Computed values

binary-encounter-Bethe (BEB) theory on G0W0 levels//ωB97X-D3(BJ) predicts that gaseous Pt(CO)2(PF3) (name: dicarbonyl(trifluorophosphine)platinum) (remark: not checked against measurements) has a total ionization cross section at an incident electron energy of 10 eV of 0.146 Å², a total ionization cross section at an incident electron energy of 12 eV of 0.998 Å², a total ionization cross section at an incident electron energy of 15 eV of 2.37 Å², a total ionization cross section at an incident electron energy of 20 eV of 5.32 Å², a total ionization cross section at an incident electron energy of 30 eV of 10.9 Å² and a total ionization cross section at an incident electron energy of 50 eV of 16.1 Å².
r²SCAN predicts that Zn0.67Mg0.33O in the flat-layer P6_3/mmc-type hexagonal structure (planarity imposed), cation sites 8.33% occupied by Sc and 4.17% vacant for charge neutrality (stress-free, one quasi-random Zn26Mg16Sc4O48 cell) (remark: not checked against measurements) has a ΔE vs. wurtzite (B4) of -0.1 meV per formula unit.
r2SCAN-D4//ωB97X-D3(BJ) predicts that gaseous ZrH(vinyl)3 (name: hydridotrivinylzirconium) (remark: not checked against measurements) has a vertical ionization energy of 8.49 eV, an ionization energy (adiabatic, cation rearranged) of 5.66 eV, an adiabatic electron affinity (rearranged anion) of 0.60 eV and a vertical detachment energy of the rearranged anion of 0.95 eV.
PBE0-D3(BJ)/SMD//B3LYP-D4 gives the aqueous-phase reaction of H3PO4 with Ge(OH)(OGeH3)3 to form P(O)(OH)2(OGe(OH)(OGeH3)2) and GeH3(OH) (undissociated molecules at 1 mol/L in pure water, no explicit solvent) (remark: checked against only a few measurements) a ΔG_rxn at 25 °C of -7.7 kJ/mol.